Simulation summary

Formula  Symmetry  System  Theory  Remark  Result
H-passivated 4H-SiC(000-1)  -  reaction H* + H* → H2(g) (recombinative desorption) at two neighbouring top atoms (C-H and C-H), 0.98 nm² slab cell  transition-state theory on ωB97M-V//r2SCAN+rVV10  r2SCAN+rVV10 missed its lab check on barriers; a spin crossing wasn't calculated  log10 k (k in s⁻¹) at 1100 °C -3.8; log10 k (k in s⁻¹) at 1350 °C -1.0; log10 k (k in s⁻¹) at 1600 °C 1.1
cation–anion co-doped tetragonal HfO₂ (P42/nmc) with La on 12.5% of cation sites and F on 6.25% of anion sites  -  zero stress, one Hf₂₈La₄O₆₀F₄ special quasirandom structure (SQS)  LDA  not checked against measurements; the tetragonal cell is distorted, and is tetragonal only on average  shortest pseudocubic lattice parameter 5.115 Å; median of the three pseudocubic lattice parameters 5.125 Å; largest pseudocubic lattice parameter 5.137 Å
amorphous Si₃N₄ with F and NH surface densities of 4.3 and 4.3 nm⁻², respectively  -  etch step (*N)2SiF2 + HF(g) → (*N)SiF3 + *NH (HF breaking the Si-N back bond; once the site has reacted with 1 HF), at the silicon atom that originally has 1.58 and 1.58 Å Si-F bonds and 1.72 and 1.74 Å Si-N bonds, losing the 1.72 Å bond, 1.16 nm² per cell  r2SCAN+rVV10  its edge-sharing tetrahedra may be unusually reactive; one patch of a glass that a learned potential made; one site of one small amorphous model; the surface is metastable, as it has a lower form  final-state length of the newly formed Si–F bond 1.57 Å; final-state length of the newly formed N–H bond 1.01 Å
intermediate in the aqueous cleavage of the Si-Cl bond of SiH3-Cl by water (helped by HF)  -  3 further explicit waters, etchant at 1 mol/L, associative path; at this point: adduct  B3LYP-D4/C-PCM  -  r(Si–Cl_leaving) 2.292 Å; d(Si–O) of the new bond 2.015 Å; ∠(new ligand–central atom–leaving group) 178 degrees
ζ-niobia  -  W dopant on a Nb site  HSE06  -  closest tungsten–oxygen distance, charge state +1 1.74 Å; off-center displacement of W (charge state +1) 0.05 Å; closest tungsten–oxygen distance, charge state 0 1.74 Å; off-center displacement of W (charge state 0) 0.08 Å; closest tungsten–oxygen distance, charge state -1 1.83 Å; off-center displacement of W (charge state -1) 0.12 Å
otherwise H-covered GaN(0001)  -  reaction CH3* + H* → CH4(g) (recombinative desorption) at two neighbouring top atoms (B-CH3 and Ga-H), H on three top atoms in four, 1.05 nm² cell  rev-vdW-DF2//r2SCAN+rVV10  not checked against measurements  reaction energy to the separated products 1.11 eV; surface reaction energy excluding product desorption 0.91 eV; desorption energy of the volatile product 0.20 eV
SiH4 adsorbed on bare Co(0001)  -  coverage 1.19 per nm², reacted: split into SiH3 (on Co) and H (on Co), 1 Si-H bond opened  rev-vdW-DF2  the same calculation in r2SCAN+rVV10 missed its lab check  reactive adsorption energy from the gas (negative if exothermic) -2.13 eV
Tm-doped polar orthorhombic HfO₂ (Pca2₁) with Tm on 12.5% of cation sites and charge-compensating vacancies on 3.12% of O sites  -  zero stress, one Hf₂₈Tm₄O₆₂ special quasirandom structure (SQS)  GGA-PBEsol  not checked against measurements  Hill-averaged bulk modulus 206 GPa; Hill-averaged shear modulus 88 GPa
gas-phase reaction AsH2(SH) → AsH + H2S  -  -  CCSD(T)//PBE0-D3(BJ)  not checked against measurements  ΔrH(298 K) 157.1 kJ/mol
C  Fd-3m  Mg migration by the interstitial mechanism, path: the lowest for long-range travel, charge +2  GGA-PBEsol  the same calculation in r2SCAN missed its lab check  ΔP_min, lowest principal value of the transition-state elastic dipole tensor less the orientational average of the ground-state one (P > 0 for expansion) -23.5 eV; middle eigenvalue of ΔP = P_saddle − ⟨P_ground state⟩, with ⟨ ⟩ the average over orientations (positive for lattice expansion) 17.3 eV; largest eigenvalue of ΔP_ij = P_ij(saddle) − ⟨P_ij(ground state)⟩ averaged over orientations (positive for lattice expansion) 17.3 eV
a free-standing (100) film of 4 cation layers cut from polar orthorhombic (Pca21) ZrO2  -  polar axis c, with 2 H2O taken up on each face per 26 Å² cell  r2SCAN on r2SCAN+rVV10 geometries  not checked against measurements; sensitive to the arrangement of H  size of the vacuum-level shift from one face to the other 0.01 eV
(111)-oriented CoSi₂ with a bare surface ending in the atomic planes Si, Co, Si  -  O atom (in OH; bonded to H, and to Si of the surface) of reacted EtCOOH (split into C3H5O (on Co and Si) and OH (on Si)), 0.91 nm⁻² coverage  r2SCAN ΔSCF on r2SCAN+rVV10 geometries  its lab check passed, but had no case like this; other products may be lower  O 1s BE (vs. E_F, one-point calibration to experiment) 531.20 eV
aqueous conversion of [Zr(C2H2O3)(OH)2(H2O)3] (distorted pentagonal bipyramidal, singlet, ligand bound by 1 alcohol O and 1 carboxyl O) to [Zr(C2H2O3)(OH)2(H2O)2] (octahedral, singlet, ligand bound by 1 alcohol O and 1 carboxyl O)  -  balanced by liquid water; ligand, in any protonation state: glycolate  ωB97M-V/SMD//B3LYP-D4 with no outer waters  not checked against measurements  standard free energy change ΔG° at 25 °C -9.6 kJ/mol
cubic strontium titanium oxide  Pm-3m  Cu dopant on a Ti site  HSE06  this charge state isn't settled  closest copper–oxygen distance, charge state +1 1.89 Å; off-center displacement of Cu (charge state +1) 0.00 Å; closest copper–oxygen distance, charge state 0 1.94 Å; off-center displacement of Cu (charge state 0) 0.05 Å; closest copper–oxygen distance, charge state -1 1.99 Å; off-center displacement of Cu (charge state -1) 0.00 Å
the product complex of the gas-phase ligand exchange InF3 + Al(C2H5)3 → In(C2H5)F2 + Al(C2H5)2F  -  singlet  ωB97X-D3(BJ)  -  d(Al–F) for the bond formed by the reaction 1.82 Å; Al-F MBO (bond formed on reaction) 0.63
reaction [Zr(OH)₂(H₂O)₆]²⁺ + NH₃ ⇌ [Zr(NH₃)(OH)₂(H₂O)₅]²⁺ + H₂O in aqueous solution  -  -  ωB97M-V/SMD//B3LYP-D4 with 12 explicit outer waters plus a DLPNO-CCSD(T) correction found without them  not checked against measurements, and ωB97M-V/SMD's mean absolute error on binding constants is 1.8 log units  base-10 logarithm of the equilibrium constant at 25 °C -0.3